Computed values

Task: estimate the transition-state theory on r2SCAN+rVV10 (no better than guessing on published processes) result for the initial uptake of tetrakis(dimethylamido)hafnium after the inhibitor (dimethylamino)trimethylsilane (100 Pa; a full layer wherever it stays) on bare Mo(110) versus amorphous HfO2 with 6.7 OH per nm² (precursor at 10 Pa) (remark: this method missed its lab check on sticking probabilities; first steps on ideal surfaces, not a film's selectivity; one patch of a glass that a learned potential made; the limits are for a further step that takes 1 s or no time; this approach missed its lab check on selectivity; uptake on HfO2 is rough; uptake on Mo(110) may be too high).
Answer: lower bound on log10(r_uptake on Mo(110) / r_uptake on HfO₂) at 150 °C -9.1, lower bound on log10(r_uptake on Mo(110) / r_uptake on HfO₂) at 250 °C -7.2, upper limit of log10(R_Mo(110)/R_HfO₂) for uptake at 150 °C 3.8 and upper limit of log10(R_Mo(110)/R_HfO₂) for uptake at 250 °C 3.5